DFT results

| formula | space group | case | functional | remark | result | experimental value |
|---|---|---|---|---|---|---|
| Cu3Ni | P-6m2, No. 187 | - | DFT-PBEsol | - | lattice constant a 2.487 Å; c-axis lattice parameter 8.238 Å; theoretical density 9.381 g cm⁻³; ⟨d_NN⟩ 2.487 Å; smallest interatomic separation 2.487 Å | - |
| Al2InSc3N6 | P-3m1, No. 164 | - | DFT-r2SCAN | - | lattice constant a 3.117 Å; c-axis lattice parameter 15.12 Å | - |
| MgB2GeO6 | R-3 | - | DFT-r2SCAN | - | lattice constant a 4.573 Å; c-axis lattice parameter 14.40 Å | - |
| Bi2Sr2O7 | Imma, No. 74 | Ba_Sr (site 1 of 2), 1 in 8 | DFT-r2SCAN | - | lattice constant a 7.845 Å; lattice constant b 10.83 Å; c-axis lattice parameter 7.935 Å; average distance from the impurity site to the 8 nearest atoms 2.746 Å; change in cell volume per atom 1.135 % | - |
| CuCoRu2 | P-6m2, No. 187 | - | DFT-PBEsol | - | lattice constant a 2.615 Å; c-axis lattice parameter 8.280 Å | - |
| kawazulite (Bi2Te2Se) | - | Mg_Bi, 1 in 14 | r2SCAN+D3(BJ) | - | lattice constant a 4.273 Å; c-axis lattice parameter 30.79 Å; average distance from the impurity site to the 6 nearest atoms 2.901 Å; change in cell volume per atom -2.042 % | - |
| NbMo2CrN2 | P4mm | - | DFT-PBEsol | - | lattice constant a 3.031 Å; c-axis lattice parameter 7.566 Å; theoretical density 8.713 g cm⁻³; ⟨d_NN⟩ 2.075 Å; avg. NN distance (Mo) 2.070 Å | - |
| beta-K2SO4-type Ba2SiO4 | - | Mg_Ba (20-fold site), 1 in 8 | DFT-r2SCAN | - | lattice constant a 7.522 Å; lattice constant b 5.688 Å; c-axis lattice parameter 10.47 Å; avg. dopant–NN distance 1.975 Å; change in cell volume per atom 0.045 % | - |
| CoYGe2 | Cmcm, No. 63 | - | DFT-PBEsol | - | lattice constant a 4.092 Å; lattice constant b 16.39 Å; c-axis lattice parameter 4.096 Å; theoretical density 7.089 g cm⁻³; ⟨d_NN⟩ 2.466 Å; smallest interatomic separation 2.228 Å | - |
| Sn6AgAu2Pd3 | C2/m, No. 12 | - | DFT-r2SCAN | - | lattice constant a 13.38 Å; lattice constant b 4.210 Å; c-axis lattice parameter 9.141 Å; theoretical density 9.934 g cm⁻³; ⟨d_NN⟩ 2.757 Å; lattice angle β of the conventional cell 95.33 degrees | - |
| MoPO4 | Cmcm | - | DFT-r2SCAN | not the ground state | lattice constant a 5.251 Å; lattice constant b 8.042 Å; c-axis lattice parameter 6.687 Å | - |
| In2Sb4Te9 | Cm | - | HSE06+D3 | - | lattice constant a 7.359 Å; lattice constant b 12.75 Å; c-axis lattice parameter 10.51 Å; theoretical density 6.456 g cm⁻³; ⟨d_NN⟩ 2.964 Å; lattice angle β of the conventional cell 103.3 degrees | - |
| RhCaP | P213, No. 198 | S_P, 1 in 8 | DFT-r2SCAN | - | lattice constant a 6.162 Å; average distance from the impurity site to the 3 nearest atoms 2.275 Å; change in cell volume per atom -0.276 % | - |
| Mn2GaGe | I4mm | - | DFT-PBEsol | - | lattice constant a 2.709 Å; c-axis lattice parameter 14.24 Å; theoretical density 8.016 g cm⁻³; ⟨d_NN⟩ 2.419 Å; smallest interatomic separation 2.337 Å | - |
| AgSc2Si2 | P4/mbm, No. 127 | - | DFT-r2SCAN | - | lattice constant a 6.672 Å; c-axis lattice parameter 4.001 Å | - |
| SnHgCu2Te4 | I-42m, No. 121 | Pb_Sn, 1 in 4 | DFT-r2SCAN | - | lattice constant a 6.274 Å; c-axis lattice parameter 12.40 Å; average distance from the impurity site to the 4 nearest atoms 2.913 Å; change in cell volume per atom 0.703 % | - |
| FeNaH3 | P63/mmc, No. 194 | Cr_Fe, 1 in 6 | DFT-r2SCAN | - | lattice constant a 5.073 Å; c-axis lattice parameter 4.654 Å; average distance from the impurity site to the 6 nearest atoms 1.818 Å; change in cell volume per atom 2.247 % | - |
| CuRh2Sr3 | R-3c, No. 167 | - | DFT-r2SCAN | - | lattice constant a 8.645 Å; c-axis lattice parameter 14.92 Å | - |
| WN2 | Fd-3m | S substituting for N, 1 in 16 | DFT-r2SCAN | - | lattice constant a 8.379 Å; average distance from the impurity site to the 2 nearest atoms 2.318 Å; change in cell volume per atom -4.369 % | - |
| SnZnGe2O7 | C2, No. 5 | - | DFT-r2SCAN | - | lattice constant a 6.652 Å; lattice constant b 8.485 Å; c-axis lattice parameter 4.922 Å | - |
| Cu2Rh5Mn | I4/mmm, No. 139 | - | DFT-r2SCAN | - | lattice constant a 3.799 Å; c-axis lattice parameter 14.66 Å | - |
| alpha-quartz GeO2 | P3121 | Se substituting for O, 16.7% Se | DFT-HSE06 | - | lattice constant a 5.317 Å; c-axis lattice parameter 5.983 Å; average distance from the impurity site to the 2 nearest atoms 2.309 Å; change in cell volume per atom 20.57 % | - |
| Zn2CdS3 | P31m, No. 157 | Se_S (next to 2 Cd and 2 Zn), 1 in 18 | DFT-r2SCAN | - | lattice constant a 6.805 Å; c-axis lattice parameter 6.456 Å; average distance from the impurity site to the 4 nearest atoms 2.504 Å; change in cell volume per atom 0.788 % | - |
| InAuPd2 | P4/mmm, No. 123 | - | DFT-r2SCAN | - | lattice constant a 4.141 Å; c-axis lattice parameter 3.878 Å | - |
| hexagonal GaInO3 | - | Hg_In, 1 in 8 | DFT-r2SCAN | - | lattice constant a 3.327 Å; c-axis lattice parameter 12.09 Å; average distance from the impurity site to the 6 nearest atoms 2.280 Å; change in cell volume per atom 0.795 % | - |
| Cu3Au | Pmmm, No. 47 | Li_Au, 1 in 8 | DFT-r2SCAN | - | lattice constant a 2.689 Å; lattice constant b 3.561 Å; c-axis lattice parameter 5.395 Å; average distance from the impurity site to the 12 nearest atoms 2.651 Å; change in cell volume per atom -1.151 % | - |
| LiNaK2Te2 | P-4m2, No. 115 | - | DFT-HSE06 | - | lattice constant a 4.956 Å; c-axis lattice parameter 8.019 Å; theoretical density 3.063 g cm⁻³; ⟨d_NN⟩ 3.196 Å; average distance from K to its 9 nearest neighbors 3.663 Å | - |
| Mo2Se3Te | P3m1 | Fe substituting for Mo (next to 3 Se and 3 Te), 1 in 8 | rev-vdW-DF2 | - | lattice constant a 3.360 Å; c-axis lattice parameter 13.21 Å; average distance from the impurity site to the 6 nearest atoms 2.551 Å; change in cell volume per atom -0.464 % | - |
| AgIrCa2C | P4/mmm, No. 123 | Pb_Ag, 1 in 6 | DFT-r2SCAN | - | lattice constant a 5.142 Å; c-axis lattice parameter 3.832 Å; average distance from the impurity site to the 8 nearest atoms 3.256 Å; change in cell volume per atom 0.435 % | - |
| Cu3Ga3SiSe8 | P-4 | Mn substituting for Cu (site 2 of 2), 1 in 6 | DFT-r2SCAN | - | lattice constant a 5.648 Å; c-axis lattice parameter 10.76 Å; average distance from the impurity site to the 4 nearest atoms 2.495 Å; change in cell volume per atom 1.964 % | - |
| SnCdAsSb | R3m, No. 160 | In_Cd, 1 in 7 | DFT-r2SCAN | - | lattice constant a 4.489 Å; c-axis lattice parameter 21.92 Å; average distance from the impurity site to the 4 nearest atoms 2.724 Å; change in cell volume per atom 0.624 % | - |
| wurtzite AlAs | P63mc | - | DFT-r2SCAN | - | lattice constant a 4.005 Å; c-axis lattice parameter 6.588 Å; theoretical density 3.699 g cm⁻³; ⟨d_NN⟩ 2.456 Å; average distance from As to its 4 nearest neighbors 2.458 Å | AlAs (zincblende, F-43m): density = 3.76 g/cm³ |